Calculated properties

| Compound | Symmetry | System | Functional | Result |
|---|---|---|---|---|
| ordered CdS0.75Se0.25 | No. 7 | - | DFT-PBEsol | formation enthalpy -0.60 eV/atom |
| InB2Al2P5 | No. 20 | - | SevenNet-0 (machine-learned potential) | GH 34.75 GPa; Hill-averaged Young's modulus 93.43 GPa; isotropic Poisson ratio (VRH) 0.344; empirically estimated Vickers hardness 5.247 GPa; longitudinal wave speed cL in a polycrystal 6.690 km s⁻¹; transverse elastic wave velocity in the polycrystal 3.259 km s⁻¹ |
| Ba3SrGe2O6 | No. 164 | - | r²SCAN+rVV10 | calculated minimum direct energy gap 2.685 eV |
| Mn2IrRh2PtAl2 | No. 82 | - | SevenNet-l3i5 (machine-learned potential) | formation enthalpy -0.70 eV/atom |
| kyanite (Al2SiO5) | - | - | DFT-r2SCAN | orientationally averaged effective hole mass (harmonic average) 2.409 m_0 |
| C8H8N2O2 | C2/c | at 3 GPa | evGW0@PBEsol | calculated bandgap energy 4.36 eV |
| lanthanum pyrosilicate | No. 12 | at a pressure of 10 GPa | DFT-HSE06 | calculated bandgap energy 6.33 eV |
| Sc5Sb4S | No. 87 | - | DFT-PBEsol | C33 176.7 GPa; C44 27.72 GPa; isotropic Poisson ratio (VRH) 0.264; longitudinal wave speed cL in a polycrystal 4.972 km s⁻¹; transverse elastic wave velocity in the polycrystal 2.815 km s⁻¹; Debye temperature (elastic) 328.0 K |